Q: What does LAK on r2SCAN geometries give for a Ga atom (bonded to 4 O; 3.79 Å from the defect) at an O vacancy holding one H (charge -1; as H on metal; the missing O was bonded to 3 In and 1 Zn; nearest metals Zn at 1.5 Å, Zn at 1.7 Å, Zn at 1.8 Å, Zn at 2.4 Å and Zn at 3.2 Å) in amorphous InGaZnO4 (remark: such values missed their lab check; a learned potential made the glass; metals trap two of the electrons, and in HSE06 such forms are almost never as stable as charge +1; includes a lasting rearrangement of the glass)?
A: The C_Q(⁷¹Ga) is 10.7 MHz.

Task: estimate the ωB97M-V//ωB97X-D3(BJ) result for the gas-phase dissociative electron attachment e⁻ + V(O)Me → VO + CH3⁻ (remark: not checked against measurements).
Answer: E_th (thermochemical, 0 K) 2.35 eV